DFT results

| Crystal | Symmetry | Theory | n at 589 nm including e–h interaction |
|---|---|---|---|
| strontium zinc oxide | Cmcm, No. 63 | HSE06+BSE | 2.062 |